YbGa2Al2 (space group I4/mmm), (100) surface, 8.3 Å film by DFT-HSE06 -> near-Fermi-level density of states (DOS, window half-width ≈ 0.2 eV) 0.343 states/eV per atom
(100)-oriented EuZn₂Sn₂ surface (space group P4/nmm), 9.1 Å thick film by DFT-r2SCAN -> total magnetic moment per atom 1.39 μB per atom